Computed values

1. Si(100)-(2×1) surface made up of H–Si–Si–NH$_2$ dimers with all NH$_2$ groups on one side of the row, band of the bend of SiH bonded to three Si (4 modes per cell) at the reacting site before the step N-H* + MoO2Cl2 → N-MoO2Cl* + HCl, slab model with a cell area of 1.2 nm²: GGA-PBEsol (remark: not checked against measurements; rough, from few k-points) integrated IR absorption intensity per cell, summed over both in-plane polarisations 1100 km/mol
2. α-cristobalite SiO$_2$(101) at a coverage of 4.9 NH$_2$ nm⁻², band of the C-C stretch of CH3 bonded to C (mixed with the N-C stretch of CH3 bonded to N; 2 modes per cell) at the reacting site after the step N-H* + Hf(NEtMe)4 → N-Hf(NEtMe)3* + HNEtMe, slab model with a cell area of 1.6 nm²: GGA-PBEsol (remark: not checked against measurements; one of several forms of this termination; the product may have lower forms) surface-normal component of the infrared intensity per cell 36 km/mol